Simulation summary

orthorhombic AsCu3S4, (001) plane strained biaxially by +1.5%; vdW-DF2; strain energy per atom 3.373 meV per atom; average in-plane stress (tensile positive) 1.708 GPa
HZO in Pmmn, uniaxially strained by -0.8% along [100]; PBEsol; strain energy per atom 0.580 meV per atom; σ (uniaxial, tension positive) -1.980 GPa
Na2CO3 in C2/m, +1.5% biaxial strain in the (001) plane, other dimensions held; PBE; strain energy per atom 1.756 meV per atom; average in-plane stress (tensile positive) 1.890 GPa
Sr2AlTaO6 in P4/mmm, +1.5% biaxial strain in the (001) plane, other dimensions held; r2SCAN; strain energy per atom 7.417 meV per atom; average in-plane stress (tensile positive) 6.691 GPa
O8SiSn3 in Cmmm, +3% (100) biaxial strain, out-of-plane dimension fixed; PBE (remark: doubtful); strain energy per atom 29.76 meV per atom
CuInO8W2 in P2, uniaxially strained by +1% along [001]; PBEsol; strain energy per atom 0.543 meV per atom
α-cristobalite silicon dioxide in P4_12_12, (001) plane strained biaxially by +1.2%; non-SCC DFTB (tight binding); strain energy per atom 0.848 meV per atom; average in-plane stress (tensile positive) 0.833 GPa
cubic CsPbBr3 in Pm-3m, -3% uniaxial strain along [110]; PBEsol; strain energy per atom 1.704 meV per atom; σ (uniaxial, tension positive) -0.441 GPa
CoNiSi4 in P4/mmm, (001) plane strained biaxially by +1%; GFN1-xTB (tight binding); strain energy per atom 0.911 meV per atom; average in-plane stress (tensile positive) 0.734 GPa
MoWS2Te2 in P-6m2, +1.5% biaxial strain in the (0001) plane, other dimensions held; MACE-MPA-0+D3(BJ) (machine-learned potential); strain energy per atom 4.983 meV per atom; average in-plane stress (tensile positive) 2.502 GPa
gallium(II) telluride, 2D sheet, +1.5% uniaxial strain along the shortest lattice vector; PBEsol; strain energy per atom 1.267 meV per atom; uniaxial stress (tension positive) 0.838 N/m
S4TaW in P-3m1, +2.4% (0001) biaxial strain, out-of-plane dimension fixed; PBE+D3(BJ); strain energy per atom 17.44 meV per atom; average in-plane stress (tensile positive) 6.259 GPa